1. CsZr$_{2}$As$_{3}$O$_{12}$ (#198): r2SCAN meta-GGA total magnetic moment per atom 0.00 Bohr magnetons per atom
2. Pb$_{2}$Cs$_{2}$O$_{3}$ (#199): r²SCAN+rVV10 total magnetic moment per atom 0.00 Bohr magnetons per atom
3. tantalum carbide (#194): DFT (PBEsol) total magnetic moment per atom 0.00 Bohr magnetons per atom
4. Zr$_{6}$In$_{2}$P$_{3}$S$_{6}$ (#148): r2SCAN meta-GGA total magnetic moment per atom 0.00 Bohr magnetons per atom
5. NbAgKCsS$_{4}$ (#82): r²SCAN+rVV10 total magnetic moment per atom 0.00 Bohr magnetons per atom
6. Zr$_{16}$Mg$_{7}$Sc$_{8}$Ba$_{2}$C$_{19}$ (#166): r2SCAN meta-GGA total magnetic moment per atom 0.00 Bohr magnetons per atom
7. Al$_{3}$Zn$_{11}$Ag$_{2}$ (#187): r²SCAN+rVV10 total magnetic moment per atom 0.00 Bohr magnetons per atom
8. Ta17C9N10 (C2/m): r2SCAN meta-GGA total magnetic moment per atom 0.00 Bohr magnetons per atom
9. ordered In$_{0.5}$Ga$_{0.5}$Te (#62): r²SCAN+rVV10 total magnetic moment per atom 0.00 Bohr magnetons per atom
10. CaYAlTiO6 (Pc): r2SCAN meta-GGA total magnetic moment per atom 0.00 Bohr magnetons per atom
11. K$_{6}$OS$_{2}$ (#189): r²SCAN+rVV10 total magnetic moment per atom 0.00 Bohr magnetons per atom
12. InAs3O9 (Pna21): r2SCAN meta-GGA total magnetic moment per atom 0.00 Bohr magnetons per atom
13. TbCsTeCl$_{2}$ (#127): r²SCAN+rVV10 (remark: 4f moments left out) total magnetic moment per atom 0.00 Bohr magnetons per atom
14. CdBeS2 (I-42d): HSE06 hybrid DFT total magnetic moment per atom 0.00 Bohr magnetons per atom
15. Ir$_{23}$Nd$_{4}$La$_{6}$ (#164): r2SCAN meta-GGA (remark: 4f moments left out) total magnetic moment per atom 0.00 Bohr magnetons per atom
16. PtPd$_{2}$Se (#63): r2SCAN meta-GGA total magnetic moment per atom 0.00 Bohr magnetons per atom
17. Hf$_{2}$Al$_{2}$MgY$_{2}$BaO$_{12}$ (#122): HSEsol total magnetic moment per atom 0.00 Bohr magnetons per atom
18. Tl$_{4}$Zr$_{4}$C$_{3}$ (#166): r2SCAN meta-GGA total magnetic moment per atom 0.00 Bohr magnetons per atom
19. orthorhombic F1 Fr1 O3 U1 (Imma, #74): r²SCAN+D4 total magnetic moment per atom 0.00 Bohr magnetons per atom
20. La$_{23}$RuO$_{48}$ (#6): r2SCAN meta-GGA (remark: the magnetic order is undecided) total magnetic moment per atom 0.04 Bohr magnetons per atom
21. TiMn$_{8}$Sr$_{5}$Ba$_{4}$O$_{27}$ (#160): r²SCAN+U total magnetic moment per atom 0.00 Bohr magnetons per atom
22. Sr2Ca3PbS6 (C2/m): r²SCAN+rVV10 total magnetic moment per atom 0.00 Bohr magnetons per atom
23. ZrHf$_{2}$InS$_{6}$ (#8): r²SCAN+rVV10 total magnetic moment per atom 0.00 Bohr magnetons per atom
24. ZnS$_{2}$H$_{2}$ (#43): HSE06 hybrid DFT total magnetic moment per atom 0.00 Bohr magnetons per atom
25. AcNaN$_{2}$H$_{2}$ (#12): PBE0 total magnetic moment per atom 0.00 Bohr magnetons per atom
26. ordered BeGe$_{0.5}$Si$_{0.5}$As$_{2}$ (#82): HSE06 hybrid DFT total magnetic moment per atom 0.00 Bohr magnetons per atom
27. Al$_{2}$Mg$_{7}$Ag$_{3}$Te$_{12}$ (#121): r2SCAN meta-GGA total magnetic moment per atom 0.00 Bohr magnetons per atom
28. AlMgNaH$_{6}$ (#163): r2SCAN meta-GGA total magnetic moment per atom 0.00 Bohr magnetons per atom
29. orthorhombic Pd₂₄CuPr₄K₃O₃₂ (Imm2): DFT (PBEsol) (remark: 4f moments left out; the magnetic order is undecided) total magnetic moment per atom 0.00 Bohr magnetons per atom
30. basic mercuric sulfate (#144): r²SCAN+rVV10 total magnetic moment per atom 0.00 Bohr magnetons per atom
31. BaSi$_{2}$S$_{5}$ (#227): r2SCAN meta-GGA total magnetic moment per atom 0.00 Bohr magnetons per atom
32. C$_{4}$H$_{4}$I$_{2}$ (#2): r²SCAN+rVV10 total magnetic moment per atom 0.00 Bohr magnetons per atom